Computed values

When MgPtGa (space group F-43m) is calculated with r²SCAN, the atomic volume is 18.5 Å^3/atom. We ran r2SCAN+U on Co3FeNa4O8 (space group #166) and found that its atomic volume is 9.4 Å^3/atom.